Crystal	Symmetry	Theory	Volume per atom [Å^3/atom]
O6SiZr2	C2	r²SCAN	11.3